* Si4CGe3 (Pmm2), Pb-for-Si substitution (site 8 of 8), 12.5% Pb-doped: TASK average DOS within approximately ±0.4 eV of the Fermi level 0.113 states/eV per atom
* NbRh, slab model of the (101) surface, thickness ~11 Å, V replacing the outermost Nb atoms: DFT (PBEsol) total magnetic moment per atom 0.28 μ_B/atom